Computed values

formula; symmetry; system; theory; remark; result
orthorhombic ordered In₀.₂₅Ga₀.₇₅P₀.₅As₀.₅; Fmm2, #42; -; DFT-PBE; -; mean bond length at the Ga site for 4-fold coordination 2.447 Å
6H-CdI₂; P-3m1, #164; 2D sheet, 2 layers thick; DFT (LDA); -; cleavage energy E_cl 0.13 J m⁻²
hexagonal lanthanum lead chloride La₅Pb₃Cl; P6₃/mcm, #193; -; DFT-r2SCAN; -; "unit-cell edge length a 9.749 Å; lattice constant c 6.969 Å"
tetragonal intermetallic WPt₃; I4/mmm, #139; -; PW91; -; density of electronic states g(E) within roughly 0.4 eV on either side of the Fermi level 0.698 states/eV per atom
FeSi-type CoSi; -; Ni substituting for Co, on 1 of 16 sublattice sites; DFT-PBEsol; -; substitution energy 0.15 eV
rhombohedral Ga₂CS; R3m, #160; neutral native Ga interstitial, 28-atom simulation cell, with respect to the elemental phases; MACE-MPA-0+D3(BJ) (machine-learned potential); -; formation energy 1.84 eV
monoclinic ordered In₀.₅Al₀.₅Se; Cm, #8; neutral Al-on-In antisite (site 1 of 3), 36-atom simulation cell, with respect to the elemental phases; optB88-vdW; doubtful: it includes the strain energy of another functional's geometry; formation energy -0.78 eV
monoclinic ordered Ga₀.₈₇₅Al₀.₁₂₅As; Pm, #6; Te substituting for As (site 1 of 6), on 1 of 16 sublattice sites; DFT (LDA); doubtful: it includes the strain energy of another functional's geometry; substitution energy 0.92 eV